Ba7Bi7O18 (barium bismuth oxide) (P-1) / r2SCAN+U / D_calc: 7.61 g/cm3 / energy above the lowest-energy combination of other phases: 41 meV per atom
BeN4Si2Zn (Pna21) / r²SCAN / D_calc: 4.17 g/cm3 / E_coh per atom: 5.37 eV per atom
BaLu2Se4 (barium lutetium selenide) (Pnma) / r²SCAN / D_calc: 6.81 g/cm3 / energy above the lowest-energy combination of other phases: -58 meV per atom / E_coh per atom: 5.20 eV per atom [experimental value: density 6.97 g/cm³ (CaFe2O4 type, X-ray)]
SbAsSeS2 (P21/c) / r2SCAN+D4 / D_calc: 4.31 g/cm3
intermetallic K2Ga7Sn (P-4m2) / r2SCAN+rVV10 / D_calc: 5.11 g/cm3 / energy above the lowest-energy combination of other phases: 25 meV per atom / E_coh per atom: 2.84 eV per atom / Fermi-level density of states: 0.26 per eV per atom
MnN (manganese nitride) (P4/mmm) / r²SCAN / D_calc: 6.10 g/cm3 / energy above the lowest-energy combination of other phases: 22 meV per atom / E_coh per atom: 4.57 eV per atom / Fermi-level density of states: 0.29 per eV per atom
CHfN2Ti2 (P3m1) / r²SCAN / D_calc: 8.30 g/cm3 / energy above the lowest-energy combination of other phases: 63 meV per atom / E_coh per atom: 7.12 eV per atom / Fermi-level density of states: 0.37 per eV per atom
AsIn3Se3 (R3m) / r2SCAN+rVV10 / D_calc: 5.46 g/cm3 / energy above the lowest-energy combination of other phases: 1 meV per atom / E_coh per atom: 3.31 eV per atom
C9O4Sc2Si9 (P3m1) / r2SCAN+rVV10 / D_calc: 3.38 g/cm3 / energy above the lowest-energy combination of other phases: 74 meV per atom / E_coh per atom: 6.69 eV per atom
intermetallic Ca5In2Pb13 (P4/m) / r²SCAN / D_calc: 8.88 g/cm3 / energy above the lowest-energy combination of other phases: 11 meV per atom / E_coh per atom: 2.99 eV per atom / Fermi-level density of states: 0.41 per eV per atom
TaW30N48 (tantalum tungsten nitride) (P-31m) / r²SCAN / D_calc: 12.16 g/cm3 / energy above the lowest-energy combination of other phases: 85 meV per atom / E_coh per atom: 6.53 eV per atom / Fermi-level density of states: 0.19 per eV per atom
MgZnBe2Te4 (magnesium zinc beryllium telluride) (Pc) / r²SCAN / D_calc: 4.82 g/cm3 / energy above the lowest-energy combination of other phases: 30 meV per atom / E_coh per atom: 3.09 eV per atom
Fe3Al3Si2 (iron aluminum silicide) (Pnna) / r²SCAN / D_calc: 5.08 g/cm3 / energy above the lowest-energy combination of other phases: 110 meV per atom / E_coh per atom: 4.43 eV per atom / Fermi-level density of states: 0.02 per eV per atom
Mo6C5 (P63/mmc) / r²SCAN / D_calc: 8.79 g/cm3 / energy above the lowest-energy combination of other phases: 57 meV per atom / E_coh per atom: 6.63 eV per atom / Fermi-level density of states: 0.27 per eV per atom
Hf5ZrS8 (Pm) / r²SCAN / D_calc: 7.71 g/cm3 / Fermi-level density of states: 0.116 per eV per atom
intermetallic HfAl12 (P63/m) / r²SCAN / D_calc: 3.91 g/cm3 / energy above the lowest-energy combination of other phases: 107 meV per atom / E_coh per atom: 3.83 eV per atom / Fermi-level density of states: 0.46 per eV per atom